Calculated properties

Crystal, Space group, Method, Result
Au8PdPt6Ru6, C2/m, r2SCAN, D_calc 17.55 g/cc; formation energy with respect to competing phases 47 meV atom⁻¹; atomization energy per atom 4.91 eV per atom; DOS(E_F) 0.79 per eV per atom
AgBaO4P, P2_1/c, r2SCAN, magnetic moment 0.00 μB/atom
B9Li2Mg2N9Na2Se16Sn6, P-6m2, HSEsol, theoretical minimum vertical gap between the valence and conduction bands 1.37 eV; D_calc 4.38 g/cc; formation energy with respect to competing phases 18 meV atom⁻¹
gallium(III) oxide, Pnma, HSE06 with spin-orbit coupling, HSE06 direct–fundamental gap difference including SOC 0.00 eV; SOC-induced band gap narrowing (HSE06) 0.00 eV